Computed values

tetragonal KCaGd2ScHfO8 (No. 113) by DFT-HSE06 => calculated minimum direct energy gap 4.70 eV
triclinic Ca2Ni5O12 (calcium nickel oxide) (No. 2) by r²SCAN+U+rVV10 => shear modulus of elasticity 53 GPa, E 139 GPa